| crystal | symmetry | system | method | remark | result |
|---|---|---|---|---|---|
| Ta | Im-3m | [001]-oriented step edge on the (110) face, unreconstructed, monatomic step, from vicinal (750), terrace width 13.9 Å | r²SCAN+rVV10 on rescaled PBEsol geometries | this method missed its lab check | energy to form one repeat length of step edge 453 meV; formation energy per unit length of step edge 137.3 meV/Å |
| surface reaction COOH_ads → COH_ads + O_ads on single-crystal Ni(111) | - | - | harmonic transition-state theory on rev-vdW-DF2 | this method missed its lab check on barriers | log10(kf/s⁻¹) at 200 °C 1.2; log10(kf/s⁻¹) at 300 °C 3.2; log10(kf/s⁻¹) at 400 °C 4.6; log10 of the reverse rate constant in s⁻¹ at 300 °C, per site at unit coverages 0.5 |
| alpha-BeO | - | Li(Be), charge state -1 | r2SCAN | - | separation between the lithium atom and each of its 3 nearest oxygen atoms 1.80 Å; Li–O bond-stretching stiffness for each of the 3 O atoms closest to Li 5.2 eV/Å²; d(Li–O) for the 4th nearest O atom 1.82 Å; bond-stretching force constant k between Li and its 4th closest O atom 4.5 eV/Å² |
| borosilicate glass with four B to 15 Si (modelled as Si30B8O72) | - | reaction Si-O + H2O → Si-OH + H-O of one molecule with one Si-O bond, at one 1.63 Å bond picked for a low transition state and for a low product, with the attacked Si bonded to 4 O, and the leaving O to 1 B and 1 Si at an angle of 137° to the bond | rev-vdW-DF2 on r²SCAN+rVV10 geometries | barely checked against measurements; the glass is a bond-switching model; probably about 0.2 eV too low, to judge by coupled cluster on molecules | E(TS) − E(free molecule) − E(empty glass) 0.42 eV; reaction barrier measured from the molecule's most stable state beside the bond 0.50 eV |
| regular Si-N bond near the interface of Si3N4 on the polar faces of GaN | - | 1.1 Å into the amorphous Si3N4 from interface 2, the N face, (000-1), of GaN against Si3N4, total charge 0, reaction: Si-N + H2O → Si-OH + H-N | r²SCAN + transition-state theory with a kT/h prefactor | one path at one site in one model; the bonds that change differ from those named; an end point may not be fully relaxed; may include a change elsewhere in the stack; more than one step, with one saddle converged; not checked against measurements | log10(kf/s⁻¹) with zero-point energy correction at 125 °C -7.9; log10(kf/s⁻¹) with zero-point energy correction at 400 °C 0.8 |
| amorphous 2:2:1 indium-gallium-zinc oxide | - | In atom (bonded to 6 O at 2.07 to 2.48 Å), defect-free, melt-quenched sample 7 | r²SCAN with semicore states | such values missed their lab check, which had only other elements; a learned potential made the glass; the sign means little, as η is near 1 | nuclear quadrupole interaction constant C_Q(¹¹⁵In) -186 MHz |
| dissociation of adsorbed Ni(CH3CH(CH3)NC(CH2)NCH(CH3)CH3) into adsorbed Ni and adsorbed CH3CH(CH3)NC(CH2)NCH(CH3)CH3 on Ni/Si-terminated NiSi(111) | - | - | RPBE//rev-vdW-DF2 | - | forward barrier Ea,fwd, referenced to the adsorbed reactant 0.65 eV |
| interstitial C at the coincidence interface of Pnma NiSi(010) with two sheets of graphene | - | one solute atom per 1.13 nm², matched at 4:21 surface cells, rotated by 12.6°, graphene strained by 2.4% and 1% | r²SCAN+rVV10 | not checked against measurements; an idealized interface, with no sites tried inside the graphene | free-surface segregation energy from an interstitial site in bulk NiSi (negative if bound) (solute on the graphene fracture surface) 3.29 eV |
| missing N atom near the SiO2-on-Si3N4 interface | - | within a-Si3N4, 6.2 Å beyond interface 2, first shell of 3 Si | HSE06 | one site in one model | net magnetic moment (spin only) in charge state -1 0.00 Bohr magnetons; minimum Si–Si distance across the vacancy (q = -1) 2.87 Å |
| adsorbed SiCl4 on a bare β-Ga2O3 (010) surface | - | molecular adsorption, coverage 0.73 nm⁻² | r²SCAN+rVV10 | not checked against measurements; the surface is metastable, as it has a lower form; at best metastable, as a reacted form is lower in r2SCAN+rVV10 | E_ads (negative for stable adsorption) -2.14 eV |
| the gas-phase silylation Ni(acac)2 + SiH4 → Ni(SiH3)(acac) + Hacac | - | Hacac: acetylacetone (enol), acac: acetylacetonate | transition-state theory with Eckart tunneling on ωB97M-V//ωB97X-D3(BJ) (ωB97X-V for some structures) | not checked against measurements; a ground state's spin is unsure | log10 P_rxn (per collision, T = 100 °C, high-pressure limit) -24.0; log10 P_rxn (per collision, T = 200 °C, high-pressure limit) -19.7; log10 P_rxn (per collision, T = 300 °C, high-pressure limit) -16.9; log10 P_rxn (per collision, T = 400 °C, high-pressure limit) -14.9 |
| amorphous hydrogenated silicon carbonitride (a-SiCN:H) containing 39 at.% hydrogen (Si36N22C28H54 model) | - | reaction Si-C + H2O → Si-OH + H-C of one molecule with one Si-C bond, one typical bond, r = 1.89 Å, θ(Si–C–X) = 107°/110°/115°, nearest neighbors of attacked Si: 3 N and 1 C, of leaving C: 2 H and 2 Si | transition-state theory on r²SCAN+rVV10 | not checked against measurements; the glass is a bond-switching model; no tunnelling or back reaction | log10 of the attempt frequency in s⁻¹ at 25 °C, including the zero-point energy factor 13.8; log10 rate coefficient (s⁻¹, molecule already at the bond, 400 °C) -8.6; log10 of the reaction rate per bond in s⁻¹ at 400 °C, in equilibrium with the gas at 1 bar -12.1; log10 of the attempt frequency in s⁻¹ at 400 °C, including the zero-point energy factor 12.5; log10 rate coefficient (s⁻¹, molecule already at the bond, 900 °C) 0.0; log10 of the reaction rate per bond in s⁻¹ at 900 °C, in equilibrium with the gas at 1 bar -4.5 |